Calculated properties

We ran DFT-LDA on perovskite SrZrO₃ with 1 La and 1 K for Sr per 8 formula units (lowest arrangement found, stress-free, space group Pm, pseudocubic axes a ≤ b ≤ c) (remark: not checked against measurements; the cell is polar, so this may be a frozen ferroelectric's response; includes local shifts around the defects) and found that its P_ion (formal charges) is 5.1 μC/cm².
When a BaTiO₃-based perovskite alloy with 1 La on the Ba sublattice and 1 Sc on the Ti sublattice per 8 formula units (one quasi-random cell, stress-free, space group R3m, pseudocubic axes a ≤ b ≤ c) is calculated with DFT-LDA (remark: not checked against measurements; the cell is polar, so this may be a frozen ferroelectric's response; includes local shifts around the defects), the P_ion (formal charges) is 17.5 μC/cm².
We ran DFT-LDA on Pb-alloyed RP Sr₅Ti₄O₁₃ (1 Sr → Pb per 2 f.u.) (stress-free, space group P1, the ideal Ruddlesden-Popper cell's axes a ≤ b) (remark: not checked against measurements; the cell is polar, so this may be a frozen ferroelectric's response; includes local shifts around the defects) and found that its P_ion (formal charges) is 3.5 μC/cm².
We ran DFT-LDA on Ba₄Ti₃O₁₀ in the Ruddlesden-Popper structure (stress-free, space group Fmm2, the ideal Ruddlesden-Popper cell's axes a ≤ b) (remark: not checked against measurements; the cell is polar, so this may be a frozen ferroelectric's response) and found that its P_ion (formal charges) is 9.5 μC/cm².
We ran DFT-LDA on rutile TiO2 with 4 interstitial H and 1 Ti vacancy in 16 formula units (lowest arrangement found, stress-free, space group P1, the ideal rutile cell's axes a ≤ b) (remark: not checked against measurements; the rutile cell can't hold a distortion that may lower it; the cell is polar, so this may be a frozen ferroelectric's response; undoped rutile TiO2 comes out much too soft; includes local shifts around the defects) and found that its P_ion (formal charges) is 5.9 μC/cm².
We ran DFT (PBEsol) on the 8-formula-unit BaTiO₃ perovskite supercell with 6 Pb substituted for Ba (one quasi-random cell, stress-free, space group P4mm, pseudocubic axes a ≤ b ≤ c) (remark: not checked against measurements; the cell is polar, so this may be a frozen ferroelectric's response; includes local shifts around the defects) and found that its P_ion (formal charges) is 49.5 μC/cm².
When rutile TiO2 with 2 La for Ti and 1 O vacancy in 16 formula units (lowest arrangement found, stress-free, space group P1, the ideal rutile cell's axes a ≤ b) is calculated with DFT (PBEsol) (remark: not checked against measurements; the rutile cell is partly reconstructed; the rutile cell can't hold a distortion that may lower it; the cell is polar, so this may be a frozen ferroelectric's response; undoped rutile TiO2 comes out much too soft; includes local shifts around the defects), the P_ion (formal charges) is 6.8 μC/cm².
When rock-salt-structured BaO with Ba-site Ca substitution (4 in 16 f.u.) (one quasi-random cell, stress-free, space group P1, pseudocubic axes a ≤ b ≤ c) is calculated with DFT-LDA (remark: not checked against measurements; the cell is polar, so this may be a frozen ferroelectric's response; includes local shifts around the defects), the P_ion (formal charges) is 17.4 μC/cm².